{"formula": "orthorhombic InAlBa2O5", "sg": "Fmm2, #42", "xc": "HSE06", "remark": "doubtful: it includes the strain energy of another functional's geometry", "alloy formation enthalpy from the I-42m parent compounds Ba2In2O5 and Ba2Al2O5 [meV/atom]": -3.250}